Calculated properties

Task: estimate the DFT-r2SCAN result for Cl at an interstitial site in W7Ta [P4/mmm, No. 123].
Answer: Cl binding energy (one added atom) -7.27 eV, ΔV on adding one Cl atom 20.8 Å^3 and difference in total cell magnetic moment (with minus without one interstitial Cl atom) 0.00 Bohr magnetons

Q: What does r2SCAN+rVV10 give for beta-AgVO3 [Cm]?
A: The magnetic moment is 0.00 μ_B/atom.

Task: estimate the DFT-r2SCAN result for AlZr4Si [I422, No. 97].
Answer: shear elastic modulus 74 GPa and elastic modulus (E) 184 GPa

Q: What does r2SCAN+rVV10 give for the (110) surface of In5As3Se3 [Cm, No. 8] (remark: may be polar)?
A: The γ_surf is 0.70 J/m2.